Simulation summary

α-cristobalite SiO2(101) with 4.9 single silanols per nm², reaction O-H* + P(NMe2)3 → O-P(NMe2)2* + HNMe2 (first ligand exchange), 1.63 nm² cell by ωB97M-V//r2SCAN+rVV10 with a CCSD(T) cluster correction (remark: r2SCAN+rVV10 missed its lab check on barriers) -> activation barrier (from the adsorbed state) 1.30 eV, transition-state energy (relative to the separated reactants) 0.37 eV, reverse barrier (from an intermediate) 1.46 eV, overall barrier (largest rise from any state to a later one, desorption included) 1.30 eV
bare Si(001)-2×1 surface, reaction PH3(g) → PH2* + H* (dissociative adsorption) at the two atoms of one dimer (bare Si and bare Si), surface supercell of 2.36 nm² by rev-vdW-DF2//r2SCAN+rVV10 (remark: r2SCAN+rVV10 missed its lab check on barriers) -> activation barrier (from the adsorbed state) 0.69 eV, transition-state energy (relative to the separated reactants) -0.45 eV, reverse barrier 1.70 eV